Computed values

Na2NiZnO4 in P2/m, monoclinic by HISS -> lowest optical-branch frequency at the BZ center (negative for an imaginary mode) 130.2 1/cm
TaNi2Al in Fm-3m, cubic, (001) biaxial strain, ε∥ = +1%, ε⊥ = 0 by DFT (r2SCAN) -> lowest optical-branch frequency at the BZ center (negative for an imaginary mode) 117.3 1/cm
Ge7Si in R3m by DFT-PBEsol -> lowest optical-branch frequency at the BZ center (negative for an imaginary mode) 50.60 1/cm
stannite Cu2HgSiTe4 in I-42m, tetragonal by DFT (LDA) -> lowest optical-branch frequency at the BZ center (negative for an imaginary mode) 37.59 1/cm
lanthanum yttrium oxide in P-3m1, trigonal, +1% [0001] uniaxial strain by DFT-PBEsol -> lowest optical-branch frequency at the BZ center (negative for an imaginary mode) 69.78 1/cm, lattice thermal conductivity (κxx + κyy + κzz)/3 at 300 K 2.934 W/m·K, κph(300 K) perpendicular to the c axis 2.976 W/m·K, phonon thermal conductivity along the c-axis at 300 K 2.848 W/m·K, directionally averaged lattice thermal conductivity at 300 K without isotope scattering 2.934 W/m·K
Ca2YCu3 in P4/mmm, tetragonal by PET-MAD-S 1.6 (machine-learned potential) -> lowest optical-branch frequency at the BZ center (negative for an imaginary mode) 59.12 1/cm
titanium in P6/mmm, hexagonal, +0.75% [0001] uniaxial strain by GFN1-xTB (tight binding) -> lowest optical-branch frequency at the BZ center (negative for an imaginary mode) -46.04 1/cm
IrPt2Cu in Pmmm, orthorhombic by vdW-DF-cx -> lowest optical-branch frequency at the BZ center (negative for an imaginary mode) 85.60 1/cm
Fr3CsPt2H4 in Amm2, +1.5% biaxial strain in the (100) plane by DFT-PBEsol -> lowest optical-branch frequency at the BZ center (negative for an imaginary mode) 18.28 1/cm
Mo2Cr3Fe in R-3m, rhombohedral, under an applied pressure of 12 GPa by hybrid DFT (HSE06) -> lowest optical-branch frequency at the BZ center (negative for an imaginary mode) 127.8 1/cm
Ba2HfSe4 in I4/mmm, tetragonal, (001)-plane biaxial strain: +0.5% by DFT (r2SCAN) -> lowest optical-branch frequency at the BZ center (negative for an imaginary mode) 30.96 1/cm
B4NP2As in Pm, monoclinic by DFT (r2SCAN) -> lowest optical-branch frequency at the BZ center (negative for an imaginary mode) 127.7 1/cm
Ag2SnCl6 in R-3, rhombohedral by DFT (r2SCAN) -> lowest optical-branch frequency at the BZ center (negative for an imaginary mode) 19.68 1/cm, direction-averaged optical dielectric constant 3.337, long-wavelength index of refraction (isotropic average) 1.827
Fe3Ga in Immm, +1% uniaxial strain along [010] by DFT (r2SCAN) -> lowest optical-branch frequency at the BZ center (negative for an imaginary mode) 130.9 1/cm
ordered ZnSn0.5Si0.5As2 in I-42m, tetragonal, (001)-plane biaxial strain: +0.8% by PET-OMAD-S (machine-learned potential) -> lowest optical-branch frequency at the BZ center (negative for an imaginary mode) 66.60 1/cm
ordered Sn0.25Ge0.125Si0.625 in P3m1, trigonal, (0001) biaxial strain, ε∥ = +1.6%, ε⊥ = 0 by DFT (r2SCAN) -> lowest optical-branch frequency at the BZ center (negative for an imaginary mode) 50.66 1/cm